Calculated properties

We ran r2SCAN shifted to the HSE06 gap on ZnLiCsS₂ in I4̄m2 and found that its index of refraction at 589 nm for light polarized perpendicular to the c-axis is 2.16 and its nc(589 nm) is 2.10.